crystal  case  method  remark  log10 of the rate constant of crossing the barrier in s⁻¹ (from the adsorbed state, 100 °C)  log10 of the rate constant of crossing the barrier in s⁻¹ (from the adsorbed state, 200 °C)  log10 of the rate constant of crossing the barrier in s⁻¹ (from the adsorbed state, 300 °C)  log10 of the rate constant of crossing the barrier in s⁻¹ (from the adsorbed state, 400 °C)
Si(100)-(2×1)-H with singly H-terminated dimer atoms  reaction Si-H* + ZrCp(NMe2)3 → Si-Zr(C5H5)(NMe2)2* + HNMe2 (ligand exchange on a hydrogen-ended surface), lateral cell area of 1.18 nm²  transition-state theory on r²SCAN+rVV10  not checked against measurements; a lower path may exist  5.4  6.9  7.8  8.5
amorphous SiO2 with 4.1 OH per nm²  reaction O-H* + SiPh(OMe)3 → O-SiPh(OMe)2* + MeOH (first ligand exchange), 1.45 nm² cell  transition-state theory on HSE06-D3(BJ)//r²SCAN+rVV10  r2SCAN+rVV10 missed its lab check on barriers; one patch of a glass that a learned potential made  -6.4  -2.4  0.2  2.0